| Formula | System | Method | Remark | Result |
|---|---|---|---|---|
| pristine NiSi(010) in the Pnma setting with b as the smallest lattice parameter | Cl atom (bonded to W, and to Ni of the surface; one of 2 alike) of intact adsorbed WCl5, adsorbate coverage of 0.89 per nm² | r²SCAN+rVV10 | the thin slab distorts; the surface is metastable, as it has a lower form; at best metastable, as a reacted form is lower | r(Cl-W) 2.61 Å; adsorbate–surface Cl–Ni bond length 2.37 Å; height along the surface normal, measured from the adsorbate-free slab's topmost heavy atom 2.0 Å |
| Ru(0001), with a quarter layer of O in hcp hollows (2×2) | Cl atom (in Cl4W; bonded to W, and to Ru of the surface) of reacted WCl6 (split into Cl4W (on O and Ru) and 2 × Cl (on Ru)), coverage 0.99 per nm² | r²SCAN+rVV10 | other products may be lower | r(Cl-W) 2.34 Å; adsorbate–surface Cl–Ru bond length 2.41 Å; height along the surface normal, measured from the adsorbate-free slab's topmost heavy atom 1.3 Å |
| (0001)-oriented α-Al2O3 with its surface hydroxylated to 15.3 bridging OH per nm² | Cl atom (in Cl3W; bonded to W; accepting an H bond from O; one of 3 alike) of the adsorbed product of the step O-H* + O-WCl4* → (O)2WCl3* + HCl (earlier: WCl5 binds at O-H and loses Cl as HCl), adsorbate coverage of 0.73 per nm² | r²SCAN+rVV10 | the product may have lower forms | r(Cl-W) 2.42 Å; hydrogen-bond distance to the H of the donor O–H group 2.12 Å; height along the surface normal, measured from the adsorbate-free slab's topmost heavy atom 2.6 Å |